Calculated properties

| Formula | System | Theory | Remark | In 3d5/2 core-level binding energy (CLBE, from the surface's pre-adsorption vacuum level, aligned to one measured peak) [eV] |
|---|---|---|---|---|
| bixbyite In2O3 exposing an adsorbate-free (111) plane | surface In atom (bonded to 5 O, and to O of the adsorbate; 0.9 Å below the adsorbate-free surface's top heavy atom; one of 2 alike) beside reacted HCOOH (split into CHO2 (on In) and H (on O)), θ = 0.56 nm⁻² | HSE06 ΔSCF on r2SCAN+rVV10 geometries | its calibration, in a metal, may not carry over; other products may be lower | 449.58 |